Calculated properties

Calculations on an O atom (bonded to 1 In and 2 Zn at 1.90 to 2.03 Å) in amorphous In-Zn oxide (In:Zn = 1:2) (defect-free, quenched sample 2) with HSE06 on r²SCAN geometries (remark: such values missed their lab check; a learned potential made the glass) yield a ¹⁷O quadrupolar coupling constant C_Q of 4.40 MHz. With r2SCAN, we obtain for Ir at the Si position in cobalt disilicide (CoSi$_{2}$) in Fm-3m a point-defect relaxation volume from a 192-site supercell calculation of 4.2 Å³, a nearest defect atom–Co distance of 2.33 angstrom and a Bader charge on the Ir point-defect atom of -0.59 e. With r²SCAN + Boltzmann transport with a constant relaxation time, we obtain for LaRh$_{2}$P$_{2}$ in P4/nmm (r2SCAN lattice parameters and atomic positions) (remark: this method missed its lab check on Hall coefficients for a constant mean free path; so anisotropic that a polycrystal's value can lie far from the mean) a normal Hall coefficient at 295 K (low field along a, negative for n-type conduction) of 5.33 ×10⁻¹⁰ m³/C, an ordinary weak-field Hall coefficient at 295 K with the field along the c axis (negative for electron-like carriers) of 3.42 ×10⁻¹⁰ m³/C and a direction-averaged ordinary low-field Hall coefficient R$_{H}$ at 295 K (negative for electrons) of 4.69 ×10⁻¹⁰ m³/C. With HSE06 on r²SCAN geometries, we obtain for a Zn atom (bonded to 3 O; to 4 O without the defect; 2.50 Å from the defect) at an O vacancy (charge 0; the missing O was bonded to 1 Ga and 3 Zn; nearest metals Ga at 1.6 Å, Zn at 1.8 Å, Zn at 2.5 Å, Zn at 2.7 Å and Ga at 3.6 Å) in amorphous Ga-Zn oxide (Ga:Zn = 1:1) (remark: such values missed their lab check; a learned potential made the glass) a ⁶⁷Zn quadrupole coupling constant (C_Q) of 46.8 MHz. With r²SCAN+rVV10, we obtain for a near-interface Ge dangling bond with three Ge back-bonds at SiO$_{2}$/Ge(001) (0.7 Å into the Ge from interface 1, total charge 0, reaction: Ge• + H2O → Ge-OH + H) (remark: one path at one site in one model; a route with other bond changes is lower; the released atom ends up bonded, not free; an end point may not be fully relaxed; more than one step, with one saddle converged; not checked against measurements) an E$_{TS}$ − E(DB⁰) − E(H$_{2}$O, gas) of 1.48 eV. With HSE06, we obtain for Ge at the Zr position adjacent to interstitial O in monoclinic zirconium oxide in P2$_{1}$/c (most stable configuration of each charge state) (remark: not checked against measurements) a ΔE$_{f}$ (q = -2, E$_{F}$ = E$_{VBM}$) at a hydrostatic volume change ΔV/V$_{0}$ = -1.5% of 3 meV, a ΔE$_{f}$ (q = -2, E$_{F}$ = E$_{VBM}$) at a hydrostatic volume change ΔV/V$_{0}$ = +1.5% of 23 meV, a formation enthalpy change of the defect in charge state -2 with -2% equibiaxial strain in the (001) plane, Fermi energy at the valence-band edge of -145 meV, a formation enthalpy change of the defect in charge state -2 with +2% equibiaxial strain in the (001) plane, Fermi energy at the valence-band edge of 157 meV, a change in defect formation energy at -1% strain under uniaxial stress along [100], charge state -2, Fermi level at the VBM of -40 meV and a change in defect formation energy at +1% strain under uniaxial stress along [100], charge state -2, Fermi level at the VBM of 50 meV. Calculations on the Cu/O/Cu sandwich with fcc (111) leads and an O coverage of 45.2 atoms/nm² (aligned leads with parallel close-packed rows, layers given bottom to top) with r²SCAN + Landauer transport (remark: this method missed its lab check on sharp joins of pure metals; an idealized interface; a lower structure may exist) yield a spin-up specific resistance of 1130 fΩ m² and a spin-down areal resistance of 24.8 fΩ m². With PBEsol + Boltzmann transport with a constant relaxation time, we obtain for La$_{5}$Ru$_{3}$Al$_{2}$ in I2$_{1}$3 (r2SCAN lattice parameters and atomic positions) (remark: the same calculation in r2SCAN missed its lab check on Hall coefficients for a constant mean free path) an ordinary Hall coefficient for ω$_{cτ}$ ≪ 1 at 295 K (R$_{H}$ < 0 for electrons) of 2.24 ×10⁻¹⁰ m³/C.